DFT results

amorphous HfO2 on an amorphous InGa3Zn2O8 substrate, In atom (bonded to 3 O at 2.08 to 2.16 Å and 1 N at 2.16 Å; bonded to the added N; 6.0 Å into the amorphous InGa3Zn2O8 from the other interface) at an O vacancy with added N (charge -1; 6.2 Å into the amorphous InGa3Zn2O8 from the interface) in a stack by DFT-HSE06 (remark: one small model of the interface; includes a wider rearrangement of the stack) -> ground-state intrinsic atomic orbital charge q_IAO of In 1.16 e